freestanding (011)-oriented ZrO2 thin film 8 cation layers thick, cut from the ferroelectric orthorhombic Pca2_1 phase, polar axis c, with 1 × (O added as a peroxide) on each face per 38 Å² cell, faces named by its polarization as cut; PBEsol on r²SCAN+rVV10 geometries (remark: not checked against measurements); bulk energy difference ΔE, parent phase minus monoclinic (P21/c) phase 52.3 meV per cation
a free-standing (112) film of 3 cation layers cut from tetragonal (P42/nmc) HfO2, indexed on a 3.6 × 3.6 × 5.2 Å cell, bare, held to its symmetry; one-shot HSE06 on r²SCAN+rVV10 orbitals and geometries (remark: not checked against measurements); bulk energy difference ΔE, parent phase minus monoclinic (P21/c) phase 155.5 meV per cation